DFT results

Within DFT-PBEsol, RbSe (P31m) is found to have a theoretical maximum bandgap in the neighbourhood of the Fermi energy of 0.784 eV and a theoretical HOMO-LUMO energy gap ΔEHL of 0.784 eV.